Crystal  Space group  System  Functional  Remark  Result
Mg6RhAg2  P-3m1  (10-10) surface, 8.0 Å film  DFT (PBEsol)  -  surface energy 0.99 J m-2
PdBaP  No. 198  neutral interstitial P (P(i)), 24-atom supercell, referenced to the pure elements  OFR2  doubtful: it includes the strain energy of another functional's geometry  formation energy 1.15 eV